Calculated properties

hexagonal Ni₄PtGe (nickel platinum germanide) (space group P6̄m2, no. 187); MACE-MPA-0 (machine-learned potential); compression modulus: 190 GPa